First-principles data

A Hf atom (bonded to 3 N and 5 C, and to F of the surface) of intact adsorbed HfCp(NMe2)3 on amorphous HfO₂ bearing 6.7 fluorine atoms per square nanometer (surface concentration Γ = 0.84 nm⁻²) was studied in HSE06 ΔSCF on r²SCAN+rVV10 geometries (remark: its lab check passed, but had no case like this; one small patch, and a learned potential made the glass; the surface is metastable, as it has a lower form; its calibration, in a metal, may not carry over; less sure for a transition metal in a compound), where its EB(Hf 4f7/2) (adsorbate-free surface E_vac = 0, calibrated to one experimental line) equals 22.07 eV.